Simulation summary

the aqueous cleavage of the Si-O bond of Si(OSiH3)3-OH (a cluster model of SiO2) by water (helped by ethylenediamine), 3 further explicit waters, etchant at 1 mol/L, associative path by r2SCAN-D4/SMD//B3LYP-D4 (remark: this method missed its lab check) -> relative Gibbs energy of the pre-reactive complex (25 °C, separated reactants as zero) -12.8 kJ/mol, activation free energy ΔG‡ from the isolated reactants to TS1 at 25 °C (H transfer with formation of the Si-O bond) 40.3 kJ/mol, ΔG(INT1, adduct) at 25 °C relative to separated reactants 32.0 kJ/mol, ΔG of the second intermediate vs. separated reactants (adduct, 25 °C) 16.7 kJ/mol, free energy of the H-transfer transition state TS3 relative to the isolated reactants at 25 °C 32.1 kJ/mol, Gibbs free energy change for forming the third intermediate (adduct) from the isolated reactants at 25 °C 31.3 kJ/mol
bare buckled-dimer Ge(100)-p(2×2) + O (18.8 nm⁻²), recoil ejection of GeO from the surface, GeO kicked as a unit along the outward surface normal, shared ligands included, bound by 3 Ge-O and 1 O-Ge bonds, Ge 1.11 Å below the topmost atom, 1.28 nm² supercell, T = 0 K by DFT (r2SCAN) (remark: this method missed its lab check on differences between elements' cohesive energies) -> E_removal (neutral GeO to infinite separation, unrelaxed) 11.24 eV
aqueous-phase HCl attack cleaving the Ge–N linkage of the GeF3-NH2 cluster representing an oxidized germanium nitride surface, microsolvated by 3 additional H2O, c(preassociated etchant) = 1 mol/L, competing associative path, not the lowest path found by PBE0-D3(BJ)/SMD//B3LYP-D4 (remark: this method missed its lab check) -> maximum Gibbs energy rise from the reactants or any minimum to a later transition state at 25 °C 84.1 kJ/mol
amorphous Ga-Zn-O with Ga:Zn = 1:2, Ga atom (bonded to 4 O; 3.35 Å from the defect) at an O vacancy holding one H (charge -1; as H on metal; the missing O was bonded to 1 Ga and 3 Zn; nearest metals Ga at 1.8 Å, Zn at 2.1 Å, Zn at 2.2 Å, Zn at 2.8 Å and Zn at 3.2 Å) by DFT (r2SCAN) (remark: not checked against measurements; a learned potential made the glass; metals trap two of the electrons, and in HSE06 such forms are almost never as stable as charge +1; without the cell's charged background, about 0.2 eV higher per unit of positive charge; with the core hole its sign may differ) -> ΔEB(Ga 1s, initial state) with respect to the pristine-film Ga average 0.15 eV, initial-state Ga 1s core-level binding energy shift relative to the same atom in the defect-free structure 0.35 eV
dititanium nitride [P42/mnm], Sb_i migration by DFT (r2SCAN) (remark: not checked against measurements) -> activation energy for migration in the [001] direction 0.86 eV, activation energy for migration in three dimensions 2.19 eV, solution energy at the highest saddle point, relative to bulk Sb 6.73 eV
GaN(0001) with Cl at three quarters of a monolayer relative to the top Ga layer, ligand transfer Cl* + Hhfac → hfac* + HCl, which hands hfac to a top Ga atom (originally bonded to 3 N and 2 Cl), cell area 1.05 nm² by rev-vdW-DF2//r2SCAN+rVV10 (remark: not checked against measurements; other bonds change too; the polar slab has an unscreened field) -> overall reaction energy, separated reactants to separated products 0.75 eV, reaction energy before product desorption, relative to the separated reactants 0.90 eV
SiF on Ir(100), A = 1.19 nm² by r2SCAN+rVV10//rev-vdW-DF2 -> mean formation energy per adsorbate at 0.8 per nm², referenced to HF(g), SiH4(g) and H2(g) -4.55 eV, mean formation energy per adsorbate at 5.0 per nm², referenced to HF(g), SiH4(g) and H2(g) -4.66 eV, mean formation energy per adsorbate at 7.6 per nm², referenced to HF(g), SiH4(g) and H2(g) -4.51 eV, mean formation energy per adsorbate at 8.4 per nm², referenced to HF(g), SiH4(g) and H2(g) -4.35 eV, mean formation energy per adsorbate at 10.1 per nm², referenced to HF(g), SiH4(g) and H2(g) -4.08 eV, mean formation energy per adsorbate at 10.9 per nm², referenced to HF(g), SiH4(g) and H2(g) -3.89 eV
Ti(CH3)Cl3 adsorbate on the Si termination of TiSi2(111) (C54 structure) with an existing titanium adlayer of 17.6 atoms nm⁻², A = 1.36 nm² by optB88-vdW//rev-vdW-DF2 (remark: the same calculation in rev-vdW-DF2 missed its lab check on clean surfaces; the program warned about an electronic state; it may split as it lands) -> E_ads (negative if bound) -5.51 eV